DFT results

We ran HSE06+D3 on BiLi2K4Sb (Amm2) and found that its magnetic moment is 0.0 μB/atom.

We ran PET-MAD (on structures that it relaxed, not DFT) on the (0001) surface of Ga2Ti4N3 (R-3m) and found that its barrier to splitting gaseous H2 by a learned potential, which relaxed the structures is 0.92 eV.